{"formula": "zirconium tantalum carbide ZrTa2C3", "sg": "C2/c", "xc": "HSE", "calculated band gap [eV]": 0.0}